r2SCAN meta-GGA run on ordered PbHf₀.₄Ti₀.₆O₃ (Pmm2) finished: D_calc = 8.75 g/cm3, energy above the convex hull of competing phases = 20 meV per atom, cohesive energy (E_coh) = 5.96 eV per atom